LiBa2ReN4 (P21/m) | r2SCAN | electron effective mass m*: 0.72 m₀
NiAuSb (nickel gold antimonide) (F-43m) | r2SCAN | electronic density of states N(E_F) with SO coupling: 0.53 per eV per atom